Calculated properties

compound & symmetry & system & method & remark & result \\
\hline
Sc$_8$P$_2$As$_2$BiSb$_3$ & C2/m, no. 12 & - & DFT (r2SCAN) & - & enthalpy of mixing ΔH$_{mix}$ from the Imma end members Sc$_4$PAsBi$_2$ and Sc$_4$PAsSb$_2$ -4.777 meV per atom \\
KMgZn$_3$Bi$_3$ & R3m, no. 160 & - & DFT (r2SCAN) & - & theoretical density 6.277 g/cc; average nearest-neighbour interatomic distance 2.870 Å; cell parameter a 4.610 Å; c lattice constant 38.23 Å; average nearest-neighbor distance around Mg (CN = 4) 2.911 Å; average nearest-neighbor distance around Zn (CN = 4) 2.865 Å \\
Hf$_3$W$_2$Ti$_3$Si$_8$ & Pm, no. 6 & Ni atom occupying a Si lattice site (NiSi) (site 8 of 8), 1/16 substitution & DFT (r2SCAN) & doubtful: the cell may not be fully relaxed & energy of substitution 0.0 eV \\
SrS$_3$ & Aea2, no. 41 & - & optB88-vdW & - & E$_f$ -1.3 eV per atom \\
TiRhCoZn & F$\bar{4}$3m, no. 216 & (110) facet, 6.2 Å thick & HISS & - & electronic density of states near the Fermi level (within about 0.2 eV) 0.496 states/eV per atom \\
BaMg4Ge3 & P4/mmm & neutral Ge vacancy (5-fold site), 32-atom cell, from the pure elements & hybrid DFT (HSE06) & doubtful: it includes the strain energy of another functional's geometry & E$_f$ 2.0 eV \\
WOBr$_2$I$_2$ & C2/m, no. 12 & S atom occupying a Br lattice site (SBr), 16.7% S substitution & r2SCAN+rVV10 & - & cell parameter a 13.27 Å; lattice constant b 3.740 Å; c lattice constant 9.120 Å; mean dopant–nearest-neighbour distance 2.134 Å; ΔV$_{atom}$/V$_{atom}$ -0.125 % \\
Ta$_2$V$_2$C$_3$ & P$\bar{1}$, no. 2 & Zr atom occupying a Ta lattice site ($\mathrm{Zr_{Ta}}$), 1/10 substitution & hybrid DFT (HSE06) & - & electronic density of states near the Fermi level (within about 0.4 eV) 0.365 states/eV per atom \\
Mg$_2$NbPd$_3$ & P4/mmm, no. 123 & (101) facet, 8.5 Å thick & hybrid DFT (HSE06) & - & electronic density of states near the Fermi level (within about 0.2 eV) 0.453 states/eV per atom \\
MgAu$_8$Ga$_2$ & C2/m, no. 12 & (001) facet, 12.4 Å thick & DFT (r2SCAN) & - & electronic density of states near the Fermi level (within about 0.2 eV) 0.280 states/eV per atom \\
GeBi$_4$Te$_7$ & P$\bar{3}$m1, no. 164 & Ti atom occupying a Ge lattice site (TiGe), 1/4 substitution & PBEsol+DMFT & - & largest local d moment surviving at long times in the paramagnet 2.048 μB; max. d-shell μ$_{inst}$ 2.331 μB \\
Sn$_4$Ge$_4$SSe$_7$ & Pm, no. 6 & Br atom occupying a Se lattice site (BrSe) (site 5 of 5), 1/14 substitution & hybrid DFT (HSE06) & - & calculated width of the largest electronic gap close to E$_F$ 0.883 eV; calculated energy gap between occupied and unoccupied states 0.000 eV \\
FePd$_2$Ni$_5$ & C2/m, no. 12 & - & DFT-PBEsol & - & V/N 12 A^3/atom \\
ScAlN$_2$ & P3m1, no. 156 & Ge atom occupying an Al lattice site (GeAl) (site 1 of 2), 1/8 substitution & DFT (r2SCAN) & - & cell parameter a 3.295 Å; c lattice constant 10.60 Å; ⟨d$_{NN}$⟩ (dopant site, 4-fold coordination) 1.941 Å; ΔV$_{atom}$/V$_{atom}$ 0.610 % \\
ZrAu$_3$Al$_2$ & P6$_3$/mmc, no. 194 & In atom occupying an Au lattice site (InAu) (11-fold site), 1/18 substitution & DFT (r2SCAN) & - & cell parameter a 4.441 Å; c lattice constant 12.43 Å; ⟨d$_{NN}$⟩ (dopant site, 11-fold coordination) 2.924 Å; ΔV$_{atom}$/V$_{atom}$ 0.907 % \\
V2CdCl6 & C2/m & Nb substituting for V, 1 in 6 & hybrid DFT (HSE06) & not the ground state & largest local spin magnetic moment μ$_{spin}$ 2.642 μB \\
Cu$_6$TaNbSe$_8$ & I$\bar{4}$m2, no. 119 & Sb atom occupying a Se lattice site (SbSe) (next to 3 Cu and 1 Ta), 1/16 substitution & hybrid DFT (HSE06) & - & calculated width of the largest electronic gap close to E$_F$ 1.482 eV; calculated energy gap between occupied and unoccupied states 0.000 eV \\
MoGaO3 & C2/c & (010) surface, 9.1 Å film & DFT-PBEsol & not the ground state; doubtful: the cell's symmetry or starting geometry may have kept it from a lower structure & surface energy σ 0.5 J m⁻² \\
NbAu$_2$ & P6/mmm, no. 191 & (10$\bar{1}$0) facet, 8.0 Å thick & TASK & - & work function Φ 5.0 eV \\
Zr$_5$NbC$_5$ & C2/m, no. 12 & (100) facet, 14.7 Å thick & DFT (r2SCAN) & - & surface energy σ 3.6 J m⁻² \\
Sc$_5$S$_2$ & C2/c, no. 15 & (001) facet, 12.4 Å thick & DFT (r2SCAN) & - & electronic density of states near the Fermi level (within about 0.2 eV) 1.092 states/eV per atom \\
CaMgPt2Al & - & (100) film, about 10 Å thick, with In for the outermost Al & hybrid DFT (HSE06) & doubtful & electronic density of states near the Fermi level (within about 0.2 eV) 0.345 states/eV per atom \\
TiV$_5$W$_6$ & Immm, no. 71 & (001) facet, 19.5 Å thick & rMS-RPBEl & doubtful: it includes the strain energy of another functional's geometry & surface energy σ 3.1 J m⁻² \\
Sc$_4$AlAs$_3$Se$_3$ & Pmm2, no. 25 & - & PET-OMat-S (machine-learned potential) & - & transverse wave speed c$_T$ in a polycrystalline solid 1.492 km/s; θ$_D$^el 163.1 K \\
rhombohedral CaSnN₂(112̄0) & #166 & 13.2 Å thick layer & hybrid DFT (HSE06) & - & valence band maximum below the vacuum level 4.4 eV \\
NiAgAl$_2$ & P4/mmm, no. 123 & - & DFT (r2SCAN) & - & cell parameter a 2.895 Å; c lattice constant 6.646 Å \\
TaCrGa & C2/m, no. 12 & Mn atom occupying a Cr lattice site (MnCr), 1/12 substitution & hybrid DFT (HSE06) & - & energy of substitution 0.8 eV \\
MgLa2 & P4/mmm & (110) surface, 10.6 Å film & DFT-PBEsol & - & electronic density of states near the Fermi level (within about 0.2 eV) 1.397 states/eV per atom \\
La6RhCo2 & P-31m & (11-20) surface, 7.0 Å film & PET-OMat-S (machine-learned potential) & - & surface energy σ 0.7 J m⁻² \\
WFePt$_2$ & I4/mmm, no. 139 & (100) facet, 5.7 Å thick & DFT-PBEsol & - & electronic density of states near the Fermi level (within about 0.2 eV) 0.993 states/eV per atom; spin polarisation near the Fermi level -21.52 %; largest local spin magnetic moment μ$_{spin}$ 2.944 μB \\
TaCoNi$_2$ & - & film with its surfaces parallel to the (100) planes, approximately 7 Å thick, with Mn on the outermost Co sites & DFT (r2SCAN) & - & work function Φ 4.5 eV \\
In$_3$Ga$_2$As$_3$Sb$_2$ & I$\bar{4}$m2, no. 119 & - & TM & - & calculated energy gap between occupied and unoccupied states 0.000 eV \\